{"formula": "free-standing HfO2 slab (parent phase: monoclinic P21/c, orientation: (011), cation layers: 8)", "case": "with 1 NH3 taken up on each face per 37 Å² cell", "xc": "LDA on r²SCAN+rVV10 geometries", "remark": "not checked against measurements", "surface energy σ (mean of both faces, relative to the crystal and free NH3 at 0 K) [J/m2]": 0.96, "E_form from bulk monoclinic P21/c and free molecular NH3 at 0 K [meV per cation]": 280.3, "energy of adsorption on the initially bare film, per NH3 (negative when energetically favoured) [eV]": -2.021}
{"formula": "vacuum-separated Hf0.5Zr0.5O2 (010) slab containing 6 cation planes and constructed from the nonpolar orthorhombic structure (space group Pbcn)", "case": "indexed on a 4.9 × 5.7 × 5.2 Å cell, Hf and Zr in alternate planes, bare", "xc": "LDA on r²SCAN+rVV10 geometries", "remark": "not checked against measurements", "surface energy σ (mean of both faces) [J/m2]": 1.53, "energy above the bulk monoclinic (P21/c) polymorph [meV per cation]": 603.7, "total energy of the corresponding bulk phase relative to the bulk m-phase (P21/c) [meV per cation]": 194.4, "magnitude of the vacuum potential step across the slab [eV]": 0.28}
{"formula": "freestanding (011)-oriented ZrO2 thin film 4 cation layers thick, cut from the ferroelectric orthorhombic Pca2_1 phase", "case": "polar axis c, with 1 × (F⁻ added on the positive face and O replaced by F on the negative face) per 38 Å² cell", "xc": "one-shot HSE06 on r²SCAN+rVV10 orbitals and geometries", "remark": "not checked against measurements", "surface energy σ (mean of both faces, relative to the crystal and free HF and H2O at 0 K) [J/m2]": 0.73, "E_form referenced to monoclinic P21/c bulk and free molecular HF and H2O at 0 K [meV per cation]": 491.0, "total energy of the corresponding bulk phase relative to the bulk m-phase (P21/c) [meV per cation]": 62.4}